Calculated properties

outward migration of hydrogen at the Co/Si-terminated (100) surface of CoSi, the most weakly bound atom of an adsorbed layer of 10.3 H atoms/nm² (8 per cell), with the others left on the surface, from its most stable site up to 2.15 Å deep to that on the surface, no tunneling by RPBE + harmonic transition-state theory on rescaled rev-vdW-DF2 geometries and vibrations (remark: not checked against measurements; metastable, as a structure with two adatoms bonded lies lower; rough, as the saddle is mainly a motion of other atoms; almost no barrier, so only a formal rate) -> decimal logarithm of the rate constant k in reciprocal seconds at 200 °C 13.0, decimal logarithm of the rate constant k in reciprocal seconds at 300 °C 13.1, decimal logarithm of the rate constant k in reciprocal seconds at 400 °C 13.1
cyclo-C(O)CCHCH2CCHCHCH2 adsorbed on Rh(211) by RPBE//rev-vdW-DF2 (remark: the same calculation in rev-vdW-DF2 missed its lab check) -> formation energy E_f with respect to gaseous H2O, CH4 and H2 11.38 eV
Σ3 (112)[1-10] symmetric tilt grain boundary in fcc Au by PBEsol + SOC + Landauer transport (remark: the same calculation in r2SCAN missed its lab check) -> areal resistance 0.226 fΩ m², 1 − T̄ (T̄ = mean electron transmission probability) 16.3 %, Landauer conductance per unit area 0.7236 ×10¹⁵ S/m²
Sr⁺ + I⁻ ion-pair channel in gas-phase electron–SrI collisions by ωB97M-V//ωB97X-D3(BJ) (remark: not checked against measurements; the neutral has a lower form) -> thermodynamic threshold energy at 0 K 5.54 eV